Simulation summary

Task: estimate the transition-state theory on RPBE//r2SCAN+rVV10 result for the etch step (*O)2SiF2 + CF2(g) → (*O)SiF2-CF2-*O (CF2 inserting into the Si-O back bond; once the site has reacted with 1 HF) on amorphous SiO<sub>2</sub> with a surface F coverage of 4.1 nm⁻² (before its 1.60 Å bond breaks, one Si at the site has bonded neighbors F at 1.56, 1.57 Å and O at 1.60, 1.60 Å, simulation cell area 1.45 nm²) (remark: r2SCAN+rVV10 missed its lab check on barriers; one patch of a glass that a learned potential made; one site of one small amorphous model; the surface is metastable, as it has a lower form).
Answer: decadic logarithm of the barrier-crossing frequency per vacant site in s⁻¹ from the gas at 1 Torr and 25 °C -15.4, decadic logarithm of the barrier-crossing frequency per vacant site in s⁻¹ from the gas at 1 Torr and 250 °C -8.4 and decadic logarithm of the barrier-crossing frequency per vacant site in s⁻¹ from the gas at 1 Torr and 600 °C -4.6